First-principles data

Task: estimate the r²SCAN result for an O atom (neighbours Zn at 1.96 Å (which has 3 O), Zn at 2.03 Å (4 O), In at 2.18 Å (6 O), In at 2.37 Å (4 O); 3.49 Å from the defect) at an O vacancy (charge +1; the missing O was bonded to 3 In; nearest metals In at 2.0 Å, In at 2.3 Å, In at 2.4 Å, Ga at 3.3 Å and Ga at 3.7 Å) in amorphous InGaZnO4 of low density (4.75 g/cm³) (remark: a learned potential made the glass; this form is never the stable one in HSE06).
Answer: s-like net spin within the atom's PAW radius 0.007 electrons and n<sub>p</sub>↑ − n<sub>p</sub>↓ within the atomic PAW sphere 0.070 electrons